First-principles data

With PBEsol, we obtain for Te$_{P}$ in pyrite-type PtP$_2$ (1-in-32 replacement) a computed widest gap near the Fermi level of 1.015 eV and a computed gap between filled and empty levels of 0.000 eV.
With DD-r²SCANH, we obtain for Cd$_2$In$_2$O$_5$ in R3m a computed widest gap near the Fermi level of 2.139 eV and a computed gap between filled and empty levels of 2.139 eV.